Computed values

amorphous phase of InGaZnO<sub>4</sub> (270 K/ps quench), Zn atom (neighbours O at 1.92, 2.07, 2.07, 2.09 and 2.12 Å; nearest metal Zn at 3.02 Å; 4.39 Å from the defect) at interstitial H (charge 0; as H on metal; nearest metals Zn at 1.8 Å, Ga at 2.0 Å, Zn at 2.7 Å, In at 3.1 Å and Ga at 3.1 Å) | HSE06 on r2SCAN geometries (remark: a learned potential made the glass; the structure isn't a minimum in HSE06; the isotropic part lacks core polarization; this form is never the stable one in HSE06) | contact hyperfine coupling to the Zn-67 nucleus: -3.1 MHz | smallest-magnitude ⁶⁷Zn A-tensor principal component: -2.1 MHz | principal ⁶⁷Zn hyperfine coupling constant of intermediate magnitude: -3.1 MHz | largest-magnitude principal value of the ⁶⁷Zn hyperfine tensor: -3.9 MHz
amorphous Ga-Zn oxide (Ga:Zn = 1:5), Zn atom (neighbours O at 1.92, 1.98 and 1.99 Å; nearest metal Zn at 2.70 Å; 1.83 Å from the defect) at an O vacancy (charge +1; the missing O was bonded to 1 Ga and 2 Zn; nearest metals Ga at 1.8 Å, Zn at 1.8 Å, Zn at 1.8 Å, Zn at 3.1 Å and Zn at 3.4 Å) | DFT-r2SCAN (remark: not checked against measurements; a learned potential made the glass; the isotropic part lacks core polarization; this form is never the stable one in HSE06) | contact hyperfine coupling to the Zn-67 nucleus: 48.9 MHz | smallest-magnitude ⁶⁷Zn A-tensor principal component: 43.4 MHz | principal ⁶⁷Zn hyperfine coupling constant of intermediate magnitude: 49.7 MHz | largest-magnitude principal value of the ⁶⁷Zn hyperfine tensor: 53.5 MHz